Calculated properties

amorphous phase of InGaZnO4 (270 K/ps quench), O atom (neighbours Zn at 1.85 Å (which has 4 O), Ga at 2.05 Å (6 O), In at 2.07 Å (6 O), Zn at 2.10 Å (6 O); H at 2.22 Å; 2.22 Å from the defect) at interstitial H (charge -1; as H on metal; nearest metals Ga at 1.5 Å, Zn at 2.5 Å, In at 2.6 Å, Zn at 2.9 Å and In at 3.3 Å) | LAK on r2SCAN geometries (remark: such values missed their lab check; a learned potential made the glass; usually not the lowest form at this charge) | C_Q (e²qQ/h) of ¹⁷O: 1.83 MHz | quadrupolar asymmetry parameter ηQ: 0.55
α-cristobalite SiO2(101) surface with 4.9 single silanols/nm², etch step (*O)3SiH + HCl(g) → (*O)2SiHCl + *OH (HCl breaking the Si-O back bond), cell area 1.63 nm² | r2SCAN+rVV10 | Si-Cl distance at the transition state (a bond that the reaction forms): 2.28 Å | O-H distance at the transition state (a bond that the reaction forms): 0.99 Å | scissile Cl–H bond length in the transition structure: 2.04 Å | scissile Si–O bond length in the transition structure: 1.91 Å